First-principles data

## ordered Hf₀.₅Ti₀.₅O₂ in Pmmm, no. 47
PBE results
lattice constant a: 3.113 Å
lattice constant b: 6.709 Å
lattice constant c: 6.747 Å
density: 6.843 g/cm³
mean distance to the nearest neighbour: 2.015 Å
shortest distance from Ti to its first shell of neighbours: 1.983 Å
measured: Hf0.5Ti0.5O2 (Pbcn): density = 7.21 g/cm³